First-principles data

compound & space group & theory & states at the Fermi level [per eV per atom] \\
\hline
Ru4CrHf5 & Pmma & DFT-r2SCAN & 0.27 \\
Al4GaPt3Sr2 & P-4m2 & DFT-r2SCAN & 0.48 \\
PdTe2Se4 & Cmmm & r2SCAN+rVV10 & 0.49 \\
Cu5La2Ge3 & Ibam & DFT-r2SCAN & 0.48 \\
Pt6PdCo2 & C2/m & DFT-r2SCAN & 0.90 \\
GaIrHfMg & F-43m & DFT-r2SCAN & 0.42 \\
RhNi4Zr & F-43m & DFT-r2SCAN & 0.89 \\
ordered AcMg0.75Cd0.25 & P4/mmm & DFT-r2SCAN & 1.00 \\